[r²SCAN] amorphous In-Zn mixed oxide with a molar In-to-Zn ratio of 1:3, Zn atom (neighbours O at 1.97, 2.00 and 2.09 Å; H at 1.67 Å; nearest metal Zn at 2.88 Å; 1.67 Å from the defect) at an O vacancy with one H 2.2 Å away (charge -1; as H on metal; the missing O was bonded to 1 In and 3 Zn; the metals nearest to the vacant site are Zn at 1.6 Å, In at 1.9 Å, Zn at 2.1 Å, Zn at 2.2 Å and Zn at 3.2 Å) (remark: such values missed their lab check; a learned potential made the glass; the structure isn't a minimum in HSE06; it may ionize in a larger cell; metals trap two of the electrons, and in HSE06 such forms are almost never as stable as charge +1): ⁶⁷Zn NQCC (C_Q) = 21.9 MHz, quadrupolar asymmetry parameter ηQ = 0.72